crystal & symmetry & case & measured & functional & computed band gap [eV] \\
\hline
Ni2B & C2/m & - & Ni2B (I4/mcm): band gap = 0 eV (metallic, no gap) & HSEsol & 0.0 \\
Co4SiGe & Imma & at the lattice parameters of Pd4SiGe & - & hybrid DFT (HSE06) & 0.0 \\